DFT results

H_i in amorphous InGaZnO4, E_F at CBM, ½H2 as reference state, 168-atom structure no. 4 by HISS (remark: a learned potential made the glass; not checked against measurements; includes a lasting rearrangement of the glass) => minimum E_form over sites (q = -1, hydroxyl next to 2 trapped electrons) -0.03 eV